- HfSnGe4Si2O16 [#12], +1.5% shear deformation between [001] and [010]: PET-OMAD-S+D3(BJ) (machine-learned potential) total energy per atom referenced to zero strain 0.895 meV atom⁻¹, τ_shear 1.955 GPa
- ScAlIn2O6 [#146], uniaxial [0001] strain of -3%: DFT (PBEsol) total energy per atom referenced to zero strain 6.467 meV atom⁻¹, applied uniaxial stress (σ > 0 for tension) -5.898 GPa
- 10H-ZnS [P63mc], -3% uniaxial strain along [11-20]: DFT (PBEsol) total energy per atom referenced to zero strain 5.638 meV atom⁻¹, applied uniaxial stress (σ > 0 for tension) -2.969 GPa
- vacancy-ordered double perovskite Cs2SnCl6 [Fm-3m], -3% biaxial strain in the (110) plane, other dimensions held: DFT (PBE) total energy per atom referenced to zero strain 4.292 meV atom⁻¹, average in-plane stress (tensile positive) -0.727 GPa
- Zn2HfSnO6 [R3], +1.6% biaxial strain in the (11-20) plane, other dimensions held: DFT (PBEsol) total energy per atom referenced to zero strain 6.520 meV atom⁻¹, average in-plane stress (tensile positive) 5.861 GPa
- aluminum arsenide, -0.5% equibiaxial strain in (001): CHGNet 0.3.0 (machine-learned potential) total energy per atom referenced to zero strain 0.092 meV atom⁻¹, average in-plane stress (tensile positive) -0.144 GPa
- CaTiSiO5 [C2/c], +4.5% biaxial strain in the (100) plane: rigid-ion Morse (force field) total energy per atom referenced to zero strain 41.83 meV atom⁻¹, average in-plane stress (tensile positive) 11.52 GPa
- monoclinic aluminum niobate, +3.6% shear deformation between [001] and [010]: MACE-MPA-0 (machine-learned potential) total energy per atom referenced to zero strain 3.523 meV atom⁻¹, τ_shear 2.547 GPa
- In4TeSeS2 [Pm], -1.5% biaxial strain in the (001) plane: MACE-MPA-0 (machine-learned potential) (remark: doubtful: it relaxed to a cell whose proportions differ from the given one's by over 8%) total energy per atom referenced to zero strain 1.584 meV atom⁻¹, average in-plane stress (tensile positive) -0.612 GPa
- SnSi6C7 [#160], uniaxial [0001] strain of -1.2%: DFT (PBEsol) total energy per atom referenced to zero strain 2.523 meV atom⁻¹, applied uniaxial stress (σ > 0 for tension) -6.011 GPa
- D0a TaNi3, uniaxial [010] strain of -3.6%: PET-OMat-S (machine-learned potential) total energy per atom referenced to zero strain 17.64 meV atom⁻¹, applied uniaxial stress (σ > 0 for tension) -13.29 GPa
- Sn2SSe [P4/mmm], +1.6% uniaxial strain along [100]: DFT (PBE) total energy per atom referenced to zero strain 1.219 meV atom⁻¹, applied uniaxial stress (σ > 0 for tension) 0.777 GPa
- CaAuAs [#194], (10-10) biaxial strain, ε∥ = +2%, ε⊥ = 0: DFT (PBEsol) total energy per atom referenced to zero strain 7.568 meV atom⁻¹, average in-plane stress (tensile positive) 2.720 GPa
- MgZn5O6 [#8], uniaxial [001] strain of +1.2%: rigid-ion Morse (force field) total energy per atom referenced to zero strain 0.577 meV atom⁻¹, applied uniaxial stress (σ > 0 for tension) 1.337 GPa
- indium monoselenide [#160], +1.5% equibiaxial strain in (0001): CHGNet 0.3.0+D3(BJ) (machine-learned potential) total energy per atom referenced to zero strain 1.535 meV atom⁻¹, average in-plane stress (tensile positive) 0.474 GPa
- CdSnHg2Se4 [Pmmm], -1.5% biaxial strain in the (001) plane: MACE-MPA-0 (machine-learned potential) total energy per atom referenced to zero strain 2.635 meV atom⁻¹, average in-plane stress (tensile positive) -1.130 GPa